DFT results

1. In3Te2 (R-3m), (11-20) slab, 6.5 Å thick layer: HISS (remark: doubtful: it includes the strain energy of another functional's geometry) surface energy σ 0.3 J m⁻²
2. HfPtGe (P31m): DFT-r2SCAN lattice constant a 6.722 Å, unit-cell edge length c 3.890 Å
3. Na2TlBiI6 (R3): DFT-HSE06 calculated maximum gap around the Fermi energy 2.833 eV, calculated HOMO-LUMO energy gap ΔEHL 2.833 eV
4. YCu3Al2 (Cmcm), Zr substituting for Y, 1 in 4: DFT-r2SCAN average DOS within approximately ±0.4 eV of the Fermi level 0.411 states/eV per atom
5. IrCoGe2 (Fm-3m), Ga substituting for Ge, 1 in 16: PBEsol+DMFT largest local d moment surviving at long times in the paramagnet 0.868 Bohr magnetons, largest instantaneous d-shell magnetic moment 1.532 Bohr magnetons
6. CeAl, (110) film, about 9 Å thick, with Y for the outermost Ce: DFT-r2SCAN net magnetization 0.5 μB per atom
7. Zr6MnIn2 (P-62m): DFT-r2SCAN atomic volume 22 Å3/atom
8. LaZr7Si4 (Immm), close pair: DFT-r2SCAN closest separation of the La atom pair 2.926 Å